First-principles data

According to DFT-PBEsol, the (100) surface of tetragonal GaPd2MgSr (space group I-4m2, No. 119) (4.2 Å thin film) has a work function of 3.23 eV.
According to PBEsol+SOC, a slab model of the (100) surface of InPt4 (roughly 9 Å in thickness, a {310} face of the cubic parent, outermost platinum substituted with nickel) has a work function of 4.78 eV.
At the DFT-PBEsol level, a slab model of the (001) surface of AlCu2 (with a thickness of about 11 Å) (remark: doubtful) shows a work function of 4.52 eV.
At the DFT-PBEsol level, the (11-20) surface of rhombohedral Zn6NiIrBa2 (space group R-3m, No. 166) (6.6 Å thin film) shows a work function of 3.45 eV.
At the WC level, the (110) surface of tetragonal In2ZnMg3 (space group P4/mmm, No. 123) (4.4 Å thin film) shows a work function of 3.42 eV.
According to r2SCAN+D3(BJ)+SOC, the (100) surface of monoclinic SrBa3 (space group C2/m, No. 12) (9.2 Å thin film) has a work function of 2.33 eV.
At the BEEF-vdW level, a slab model of the (100) surface of Al2GaAuLa (approximately 9 Å in thickness, {100}-oriented in the parent tetragonal frame, tin in place of the outermost aluminum) shows a work function of 4.22 eV.
At the HSE12s level, the (101) surface of tetragonal RhLaAsF (space group P4/nmm, No. 129) (10.9 Å thin film) shows a work function of 2.67 eV.
According to DFT-HSE06, the (001) surface of YCo4Sn2Ge4 (space group I-42m) (8.3 Å film) has a work function of 4.87 eV.
At the DFT-PBEsol level, the (110) surface of Rh8Sn (space group I4/mmm) (11.5 Å film) shows a work function of 5.07 eV.
At the BLYP level, the (100) surface of orthorhombic In2Mg2Ca3 (space group Immm, No. 71) (9.3 Å thin film) shows a work function of 1.66 eV.
At the HSE03 level, a slab model of the (101) surface of Ir2Ti2Mg (thickness t ≈ 11 Å (ordered-cell indices), Rh substitution at the outermost Ir sites) shows a work function of 3.67 eV.
According to DFT-PBEsol, the (001) surface of tetragonal In6Ir4Ba (space group I-42m, No. 121) (9.9 Å thin film) has a work function of 4.06 eV.
According to DFT-HSE06, the (110) surface of Hf3ZrPd2 (space group P4mm) (9.3 Å film) has a work function of 3.73 eV.
According to DFT-r2SCAN, the (010) surface of Ca2C2At (space group C2/c) (4.2 Å film) has a work function of 2.38 eV.
At the DFT (LDA) level, a slab model of the (001) surface of Ga3Pd2Mg2 (thickness t ≈ 12 Å (ordered-cell indices), Zn substitution at the outermost Ga sites) shows a work function of 3.70 eV.
At the DFT-r2SCAN level, the (110) surface of Zr4AgZn (space group P4/mmm) (9.2 Å film) shows a work function of 4.05 eV.
According to SG4, a substitutional Ag impurity at the Sn site in a sheet of SnSe (tin(II) selenide) (1/18 substitution) has a work function of 4.25 eV.
At the rSCAN level, the (100) surface of tetragonal AlB2As3 (space group I-4m2, No. 119) (5.3 Å thin film) shows a work function of 5.11 eV.
At the mBEEF level, a slab model of the (311) surface of AuAl2 (purple gold) (thickness of about 13 Å, with substitution of the outermost Al by Ga) shows a work function of 4.85 eV.
At the HSE03 level, the (100) surface of tetragonal Ru3Nb (space group I4/mmm, No. 139) (5.8 Å thin film) shows a work function of 4.53 eV.
According to DFT-PBEsol, the (11-20) surface of trigonal InY3Mg2 (space group P-3m1, No. 164) (10.6 Å thin film) has a work function of 3.71 eV.
At the HSE12 level, the (0001) surface of C40 niobium digermanide (6.8 Å thin film) shows a work function of 4.35 eV.
At the MS1 level, the (100) surface of tetragonal NiPd3 (space group I4/mmm, No. 139) (3.8 Å thin film) shows a work function of 4.81 eV.